DFT results

* W (Im-3m), atomic Cl adsorbate on the (110)-oriented surface, unreconstructed vicinal (5 4 -1) surface, steps along [1-11], 11.6 Å terraces, one Cl per 8.2 Å of step, Cl at the step bonded to 2 terrace W and 1 step-edge W: DFT-PBEsol Δz above the unrelaxed step-edge atoms 1.85 Å, in-plane offset Δx from the unrelaxed step edge in the step-down direction -1.74 Å, d_min(Cl-W) 2.48 Å
* Co (Fm-3m), atomic O adsorbate on the (111)-oriented surface, fcc-site O* at the step with bonds to 2 Co(edge) and 1 Co(terrace), 1 O* per 7.3 Å of close-packed B step (triangular microfacet), unreconstructed vicinal (332), 11.3 Å terraces: DFT-PBEsol Δz above the unrelaxed step-edge atoms 1.13 Å, in-plane offset Δx from the unrelaxed step edge in the step-down direction -0.53 Å, d_min(O-Co) 1.81 Å
* Cu (Fm-3m), magnesium impurity atom on the (111) facet, Mg_ad attached to the A step, unreconstructed (557) vicinal with 12.4 Å wide terraces, step coverage 1 Mg per 7.6 Å: DFT-PBEsol Δz above the unrelaxed step-edge atoms 0.05 Å, in-plane offset Δx from the unrelaxed step edge in the step-down direction 2.29 Å, d_min(Mg-Cu) 2.58 Å
* Al (Fm-3m), atomic H adsorbate on the (111)-oriented surface, unreconstructed, with the B step (close-packed, with a triangular microfacet), on the vicinal (332) surface with terraces 13.1 Å wide, one H per 8.5 Å of step, with H at the step, bonded to 1 Al of the terrace and 1 Al of the step's edge: DFT-PBEsol Δz above the unrelaxed step-edge atoms -0.92 Å, in-plane offset Δx from the unrelaxed step edge in the step-down direction 1.89 Å, d_min(H-Al) 1.87 Å
* Ir (Fm-3m), tungsten impurity atom on the (111) facet, unreconstructed stepped (332) surface, 12.5 Å wide terraces, close-packed B steps with triangular microfacets, decorated with one W adatom every 8.1 Å along the edge: DFT-PBEsol Δz above the unrelaxed step-edge atoms -0.17 Å, in-plane offset Δx from the unrelaxed step edge in the step-down direction 2.13 Å, d_min(W-Ir) 2.47 Å